DFT results

bare MgO(100), reaction Mg* + 2 iPrOH(g) → Mg vacancy holding 2 H + Mg(OiPr)2(g) at a top Mg atom (originally bonded to 5 O), 1.41 nm² cell | rev-vdW-DF2//r2SCAN+rVV10 (remark: r2SCAN+rVV10 missed its lab check on which materials etch) | energy change of the overall reaction per etched atom 2.64 eV
reaction Co(EtCp)2* → Co(cyclo[C(CHCH3)CHCHCHCH])(EtCp)* + H* on Si-terminated CoSi2(111) precovered with 2.0 (EtCp) per nm², 1.49 nm² of surface per periodic cell | r2SCAN+rVV10//rev-vdW-DF2 (remark: the same calculation in rev-vdW-DF2 missed its lab check on clean surfaces' barriers; the layer rearranges into a higher form than its reference, and a lower one may exist; the search may have missed a lower arrangement of the layer) | barrier height from the adsorbed reactant to the transition state 1.61 eV | transition-state energy referenced to the vapour-phase reactant 0.60 eV | ΔETS relative to the clean surface (gas-phase reference for both) 1.22 eV
hydroxylated bixbyite In2O3(111), with 3.4 bridging OH per nm², reaction OH* + H2S → SH* + H2O (surface group's replacement), 1.78 nm² cell | rev-vdW-DF2//r2SCAN+rVV10 (remark: not checked against measurements; the product isn't quite the equation's) | E(separated products) − E(separated reactants) -0.57 eV | E_rxn with the gaseous product still adsorbed, relative to the separated reactants -0.89 eV | desorption energy of the gaseous product 0.32 eV
non-crystalline SiOCN with 11 atom % H (represented by Si40O40N18C10H14), reaction Si-C + HCl → Si-Cl + H-C of one molecule with one Si-C bond, min. found across such bonds | rev-vdW-DF2 on r2SCAN+rVV10 geometries (remark: the same calculation in r2SCAN+rVV10 missed its lab check on reaction energies; the glass is a bond-switching model) | reaction energy ΔE referenced to the isolated molecule and the bare glass, negative if favorable -2.26 eV
adsorbate-free Ir(111) surface, ordered monolayer of the carboxylic acid C11H5F17O2 (R-COOH → RCOO* + ½ H2, R = 1H,1H,2H,2H-perfluorodecyl), packing density 3.14 molecules/nm², 2 per supercell | BEEF-vdW on rev-vdW-DF2 geometries (remark: this kind of calculation missed its lab check; such changes were mostly too negative) | overlayer-induced change in work function ΔW 0.20 eV
perovskite-phase SrHfO3 with In occupying 1 of the Hf sites and F occupying 1 of the O sites in 8 formula units, most stable of the configurations tested, unstressed, P1 space group | DFT (PBEsol) (remark: not checked against measurements) | lowest optical phonon frequency ω(Γ) for the 40-atom cell with no LO-TO correction 69 1/cm | highest optic-mode wavenumber at the Brillouin-zone centre (cell of 40 atoms, LO–TO splitting omitted) 800 1/cm
clean Si(001)-(2×1) surface, εxx = εyy = −3.0%, neutral Al atom on Si's site, cell cross-section 2.22 nm² parallel to the surface | RPBE//r2SCAN+rVV10 (remark: r2SCAN+rVV10 missed its lab check; includes a rearrangement of the surface; may include the trapping of the dopant's carrier) | ΔE_seg (L9 → L2), <0 favourable -0.41 eV | segregation energy from the ninth to the third atomic layer (under a dimer row), negative if favourable -0.52 eV | E_seg, 9th → 4th layer, under a dimer row (negative if favorable) -0.05 eV
monoclinic HfO2, Mg_{Hf}–S_{O}, charge -1, spin 1/2, on the O site with 3 Hf at a mean 2.08 Å, about C1 symmetry, nucleus: Hf with 6 O at 2.04 to 2.23 Å and 1 S at 2.75 Å, 2.75 Å from the atom with the most spin | PBEsol on HSE06 geometries (remark: this charge is never the stable one) | net spin within the atom's Voronoi cell 0.050 electrons
free sheet of graphene, one impact of a neutral 5 eV F atom, incident along the normal, aimed at a point 0.1 Å from the highest C atom, on a line that passes 0.10 Å from C at the top and 1.36 Å from C at the top, slab at 0 K, depths below the host's highest atom, negative above it | r2SCAN molecular dynamics (remark: the total energy wasn't well conserved; one trajectory, not a mean) | slab kinetic energy at 94.6 fs 2.71 eV
clean rutile TiO2 (110) surface, ordered monolayer of the carboxylic acid C3H6O2 (R-COOH → RCOO* + H*, R = ethyl, H* on a surface anion), packing density 3.49 molecules/nm², 2 per supercell | r2SCAN+rVV10 on rev-vdW-DF2 geometries (remark: not checked against measurements; sensitive to the slab's thickness; protons moved, so the layer isn't quite the equation's product) | energy of reaction per attached molecule starting from the unfunctionalised substrate and the gas (negative if downhill) -1.93 eV
w-Al0.67Sc0.33N(0001) capacitor (Pt(111) electrodes, shorted, V = 0), 8 cation planes, ordered alloy with zigzag chains of the minority cation, fcc Pt strained to the film, abrupt single-domain model, first metal plane of the top electrode replaced by Ti, polarization pointing away from the top interface | r2SCAN+rVV10 (remark: not checked against measurements; an electrode reconstructed) | out-of-plane polarization at the film center normalized to the bulk value 108 %
As1 Ga1, C_{As}–V_{As}, spin magnetic moments of 0 and 1 μB in charge states 0 and -1, respectively, metastable in charge state 0 | HSE06 hybrid DFT (remark: one charge is never the lowest (negative U); such energies were too low in their lab check) | E_opt (vertical), electron photoionization to the conduction band from charge -1 0.61 eV | vertical luminescence energy for valence-band hole capture, initial defect charge -1 0.74 eV
N2O adsorbed on bare Pd(111), coverage 0.95 per nm², intact | rev-vdW-DF2 | shortest N_ads–Pd_surf bond distance 2.14 Å
HfO2 (polar orthorhombic, No. 29) doped with Sr and Ta on 3.12% and 6.25% of the cation sites respectively, zero stress, one Hf29Ta2SrO64 special quasirandom structure (SQS) | HSE06 on r2SCAN+rVV10 geometries (remark: not checked against measurements) | calculated VBM–CBM gap (counting any defect levels) 5.3 eV
non-crystalline Ga2O3, O atom (neighbours Ga at 1.83 Å (which has 4 O), Ga at 1.86 Å (4 O), Ga at 1.96 Å (6 O); 3.93 Å from the defect) at an O vacancy with one H 2.4 Å away (charge -1; as H on metal; the missing O was bonded to 4 Ga; the metals nearest to the vacant site are Ga at 1.2 Å, Ga at 1.5 Å, Ga at 3.2 Å, Ga at 3.4 Å and Ga at 3.4 Å) | LAK on r2SCAN geometries (remark: such values missed their lab check; a learned potential made the glass; metals trap two of the electrons) | ¹⁷O quadrupolar coupling constant C_Q 3.53 MHz | quadrupolar asymmetry parameter ηQ 0.62
wurtzite AlN with Sr on 8.33% of the cation sites and Ge on 8.33% of the cation sites, stress-free, one quasi-random Al40Sr4Ge4N48 cell, uniform polarization reversal through the layered hexagonal structure | r2SCAN+rVV10 (remark: not checked against measurements) | polarization switching barrier 323.3 meV per formula unit | energy difference between the reversed and initial states at fixed dopant positions 5.3 meV per formula unit | half of the polarisation reversal 2P_s along the c-axis 130.4 μC/cm2